First-principles data

Within HSE06, yttrium indium nitride (Y5InN6) (P2/m) (ε_biax = +2.4% in the (010) plane, all other strains zero) is found to have a mean nearest-neighbour distance of 2.433 angstrom, a minimum distance from Y to its nearest neighbors of 2.427 angstrom and a longest center-to-vertex distance in the Y coordination polyhedron of 2.512 angstrom.

niobium titanium silicide (NbTiSi) (I4/mmm) (in the unit cell of HfTiSi) was studied in r2SCAN, where its mean nearest-neighbour distance equals 2.694 angstrom and its mean distance d_avg of the 5 nearest atoms from the Nb site equals 2.728 angstrom.

intermetallic V2Ni3 (I4/mmm) (in the unit cell of V2Pd3) was studied in r2SCAN, where its mean nearest-neighbour distance equals 2.676 angstrom and its mean distance d_avg of the 12 nearest atoms from the Ni site equals 2.717 angstrom.

Within r2SCAN, Zr2Ru3In (P4/mmm) (on the lattice of Ta2Ru3In) is found to have a mean nearest-neighbour distance of 2.727 angstrom and a mean distance d_avg of the 8 nearest atoms from the Zr site of 2.741 angstrom.

Within rVV10, Ta2MoSe4Te2 (P3m1) (-3.6% strain along [11-20], no Poisson relaxation) is found to have a mean nearest-neighbour distance of 2.657 angstrom, a minimum distance from Ta to its nearest neighbors of 2.616 angstrom and a longest center-to-vertex distance in the Ta coordination polyhedron of 2.643 angstrom.

Within r2SCAN, Al2PAsO8 (Cmmm) (on the lattice of Al2PSbO8) is found to have a mean nearest-neighbour distance of 1.797 angstrom and a mean distance d_avg of the 6 nearest atoms from the As site of 1.879 angstrom.

Within HSE06, In3Al3Sb2As4 (P3m1) (ε_biax = -3% in the (11-20) plane, all other strains zero) is found to have a mean nearest-neighbour distance of 2.514 angstrom, a minimum distance from Al to its nearest neighbors of 2.402 angstrom and a longest center-to-vertex distance in the Al coordination polyhedron of 2.602 angstrom.

Within r2SCAN, Hf2Si2SeS (P4mm) (on the lattice of Hf2Ge2SeS) is found to have a mean nearest-neighbour distance of 2.699 angstrom and a mean distance d_avg of the 8 nearest atoms from the Si site of 2.697 angstrom.